DFT results

## InGeO3 (P-31m)
r2SCAN results
bulk modulus: 116 GPa

## tetragonal ordered Hg0.25Zn0.75Se (I-42m, no. 121)
HSE06 results
net spin moment: 0.00 μ_B/atom

## Pd3Pb2Te2 (Pmmn)
HSE06 results
theoretical band gap Eg: 0.00 eV

## beta-MgMoO4
r2SCAN, under hydrostatic pressure results
bulk modulus under hydrostatic pressure: 91.8 GPa

## LiNbO3-type MgSnO3
r2SCAN results
ρ: 5.71 g cm⁻³
energy relative to competing phases: 5 meV/atom
atomisation energy per atom: 4.99 eV/atom

## LiInSi2O6 (C2/c)
HSE06 results
bulk modulus calculated with the HSE06 hybrid functional: 111 GPa
HSE06 shear modulus G: 62 GPa
Young's modulus E from the HSE06 hybrid functional: 156 GPa

## orthorhombic W2Cr (Cmcm, no. 63)
r2SCAN results
net spin moment: 0.00 μ_B/atom

## Sr3Ti6Ta2O21 (P63/mcm)
r2SCAN+U results
volume: 12.4 A^3/atom